Calculated properties

crystal & space group & system & method & remark & result \\
\hline
the gas-phase dissociative ionization e⁻ + SnMe3(NHMe) → SnMe2(NHMe)⁺ + CH3 + 2 e⁻ & - & - & r²SCAN-D4//ωB97X-D3(BJ) & not checked against measurements & E$_{th}$ (thermochemical, 0 K) 8.65 eV \\
wurtzite Zn$_{0.67}$Mg$_{0.33}$O with germanium substituted on 2.08% of cation sites and a compensating cation-vacancy concentration of 2.08% of cation sites & - & no applied stress, one SQS realization with cell contents Zn$_{30}$Mg$_{16}$GeO$_{48}$, uniformly poled (one domain) & r²SCAN+rVV10 & not checked against measurements & e33 piezoelectric coefficient 1.41 C/m²; e31 piezoelectric coefficient -0.60 C/m²; e15 piezoelectric coefficient -0.45 C/m²; e$_{31}$,f -1.42 C/m² \\
a shorted capacitor of wurtzite Al0.75Y0.25N (0001) between Si-ended CoSi2(111) electrodes & - & 8 cation planes thick, ordered alloy with zigzag chains of the rarer cation, fluorite-type CoSi2 strained to fit the film, abrupt single-domain model & PBEsol with a finer k-mesh on r²SCAN+rVV10 geometries & the same calculation in r2SCAN+rVV10 missed its lab check; an electrode reconstructed; includes any change in the interface's bonding & ΔΦ$_B$ for electrons (P away from electrode − P toward electrode) -0.46 eV \\
CO/C54-TiSi$_2$(131) (Si/Ti-terminated, axis convention a < b < c) & - & - & RPBE//rev-vdW-DF2 & the same calculation in rev-vdW-DF2 missed its lab check on binding energies & ΔG of adsorption at 200 °C and a pressure of 10 Pa, harmonic adsorbate model -0.01 eV; ΔG of adsorption at 300 °C and a pressure of 10 Pa, harmonic adsorbate model 0.23 eV; ΔG of adsorption at 400 °C and a pressure of 10 Pa, harmonic adsorbate model 0.48 eV \\
single Zr adatom on monolayer MoS$_2$ & - & - & r²SCAN+rVV10 & this method missed its lab check on barriers; the adatom is metastable, as it's lower once it enters or rearranges the surface; it may sink or react before it hops; assumes that the spin changes freely along the path & adatom migration barrier for hopping in the most favorable direction 0.660 eV \\
a-In–Ga–Zn–O with cation ratio In:Ga:Zn = 3:1:1 & - & O atom (neighbours Zn at 1.99 Å (which has 3 O), In at 2.07 Å (6 O), In at 2.19 Å (6 O), In at 2.47 Å (7 O); 2.87 Å from the defect) at interstitial H (charge -1; as H on metal; nearest metals Zn at 1.6 Å, Zn at 1.7 Å, In at 2.6 Å, In at 2.7 Å and In at 3.5 Å) & LAK on r²SCAN geometries & such values missed their lab check; a learned potential made the glass; usually not the lowest form at this charge; includes a lasting rearrangement of the glass; the sign means little, as η is near 1 & electric quadrupole coupling constant C_Q of the O-17 nucleus -2.65 MHz; quadrupolar asymmetry parameter η$_Q$ 0.91 \\
ZnTe & F-43m, no. 216 & substitutional Sn impurity at the Te site, atoms exchanged with reservoirs of the pure elements & HSE06 & not checked against measurements & defect formation energy at mid-gap 3.10 eV; defect charge state q (E$_F$ at midgap) -1 e; defect formation energy at the valence band maximum (q = +1) 2.85 eV; defect formation energy at the valence band maximum (q = 0) 3.29 eV; defect formation energy at the valence band maximum (q = -1) 4.26 eV; defect formation energy at the valence band maximum (q = -2) 5.78 eV \\
1 ML H(fcc)/Co(0001) & - & surface Co atom (bonded to 12 Co; 2.0 Å below the surface's top heavy atom; one of 16 alike) & r²SCAN+rVV10 & - & smallest bonded Co–Co distance 2.43 Å; longest Co–Co bond length 2.50 Å \\